First-principles data

(111)-oriented Sc<sub>2</sub>SnSbTe<sub>2</sub> surface (space group P-4m2) by r2SCAN+rVV10 -> specific surface energy 0.58 J m⁻²
(210)-oriented Th<sub>10</sub>Sn<sub>3</sub>O<sub>26</sub> surface (space group P2/c) by DFT (r2SCAN) -> specific surface energy 1.88 J m⁻²
(011)-oriented K<sub>4</sub>ZnSeS<sub>2</sub> surface (space group P2<sub>1</sub>) by DFT (r2SCAN) -> specific surface energy 0.23 J m⁻²
(101)-oriented LiNb<sub>3</sub>O<sub>5</sub>F<sub>6</sub> surface (space group C2/c) by DFT (r2SCAN) -> specific surface energy 0.32 J m⁻²
(11-23)-oriented LiPd<sub>2</sub>Be<sub>15</sub> surface (space group P3m1) by DFT (r2SCAN) -> specific surface energy 2.18 J m⁻²
(01-14)-oriented BiGeTe<sub>4</sub> surface (space group P-3m1) by DFT (r2SCAN) -> specific surface energy 0.25 J m⁻²
(001)-oriented Zr<sub>8</sub>Tc surface (space group C2/m) by DFT (r2SCAN) -> specific surface energy 1.53 J m⁻²
MgGeSb2 (space group I-42d), (100) surface by DFT (r2SCAN) -> specific surface energy 0.55 J m⁻²
ZnBeSiO4 (space group R-3), (11-20) surface by DFT (r2SCAN) -> specific surface energy 1.01 J m⁻²
(0001)-oriented HfTi<sub>2</sub>Nb<sub>4</sub>Mo surface (space group R3m) by DFT (r2SCAN) -> specific surface energy 2.32 J m⁻²
Ba4Ta6O19 (space group I23), (111) surface by DFT (r2SCAN) -> specific surface energy 1.01 J m⁻²
(11-25)-oriented W<sub>2</sub>Si<sub>3</sub>As<sub>3</sub>S<sub>4</sub> surface (space group P-6) by r2SCAN+D4 (remark: may be polar) -> specific surface energy 1.01 J m⁻²
(011)-oriented Li<sub>2</sub>BeSiO<sub>4</sub> surface (space group Pc) by DFT (r2SCAN) (remark: may be polar) -> specific surface energy 1.04 J m⁻²
(111)-oriented ScHf<sub>4</sub>MoTc<sub>2</sub>O surface (space group P4/mmm) by DFT (r2SCAN) -> specific surface energy 2.20 J m⁻²
(011)-oriented Mn<sub>4</sub>GeSi<sub>3</sub> surface (space group Pm) by DFT (r2SCAN) -> specific surface energy 1.43 J m⁻²
(110)-oriented PrNi<sub>2</sub>B<sub>2</sub>C surface (space group I4/mmm), no spin by DFT (r2SCAN) -> specific surface energy 1.62 J m⁻²
(331)-oriented MgCd<sub>7</sub>Te<sub>8</sub> surface (space group F-43m) by r2SCAN+rVV10 -> specific surface energy 0.48 J m⁻²
(31-5)-oriented RbVCl<sub>6</sub> surface (space group C2/c) by r2SCAN+rVV10 -> specific surface energy 0.21 J m⁻²
(001)-oriented NaAl(CN<sub>2</sub>)<sub>2</sub> surface (space group Pbcn) by DFT (r2SCAN) -> specific surface energy 0.52 J m⁻²
(11-2)-oriented Na<sub>3</sub>Li<sub>3</sub>Lu<sub>4</sub>O<sub>9</sub> surface (space group Cm) by DFT (r2SCAN) -> specific surface energy 0.78 J m⁻²
MnFe6Co2 (space group C2/m), (010) surface by DFT (r2SCAN) -> specific surface energy 2.43 J m⁻²
Sc2Cd2O (space group Fd-3m), (110) surface by r2SCAN+rVV10 -> specific surface energy 1.25 J m⁻²
(100)-oriented Ag<sub>3</sub>TaTe<sub>4</sub> surface (space group P-43m) by r2SCAN+rVV10 -> specific surface energy 0.40 J m⁻²
TaMo (space group P4/nmm), (110) surface by DFT (r2SCAN) -> specific surface energy 2.94 J m⁻²